First-principles data

- HfO9Pb3Sn2 [P4/mmm]: GGA-PBE mean electron mass 0.32 m_e
- Cl2OSr2 [Cmmm]: GGA-PBEsol mean electron mass 0.60 m_e
- ordered In0.8Ga0.2P0.8As0.2 [Cm], +2% isotropic strain within the (001) plane: GLLB-SC mean electron mass 0.07 m_e
- ordered W0.5Mo0.5O3 [P4mm]: r2SCAN meta-GGA (remark: doubtful) mean electron mass 0.24 m_e
- Hg2PbS5Zn2 [Imm2], with the lattice vectors of CdHg2Zn2S5: r2SCAN meta-GGA mean electron mass 0.43 m_e
- MgTe [P63mc]: LAK mean electron mass 0.20 m_e
- N2SiZn [P3m1], uniaxially strained by +2% along [0001], zero transverse strain: GGA-PBE mean electron mass 0.19 m_e
- CsF6SnTl [P3m1]: GGA-PBE (remark: doubtful) mean electron mass 1.54 m_e
- ordered MoS0.75Se1.25 [Pm], +1% strain applied along the [100] axis: PBE+D3(BJ) (remark: doubtful) mean electron mass 0.57 m_e
- AsLi3O4 [Pnma], with the lattice vectors of Li3PO4: mBJ mean electron mass 0.83 m_e
- 6H-SeZn, uniaxially strained by +3% along [1-100], zero transverse strain: r2SCAN meta-GGA mean electron mass 0.13 m_e; vs expt.: unstrained SeZn (F-43m): electron mass 0.16 m_e (zone-centre band edge, estimated for 0 K)
- ordered MoS0.25Se1.75 [P3m1], -0.5% isotropic strain within the (0001) plane: GFN1-xTB (tight binding) (remark: doubtful: it relaxed to a cell whose proportions differ from the given one's by over 8%) mean electron mass 0.90 m_e
- ordered Sn0.5Si0.5O2 [F-43m]: GGA-PBEsol mean electron mass 0.48 m_e
- BiBr [C2/m]: r²SCAN+rVV10 mean electron mass 0.22 m_e
- ordered Ba0.8Sr0.2ZrO3 [Cmmm], +0.75% isotropic strain within the (001) plane: GGA-PBE mean electron mass 0.52 m_e
- ordered Ba0.5Ca0.5TiO3 [P4mm]: PW91 mean electron mass 0.64 m_e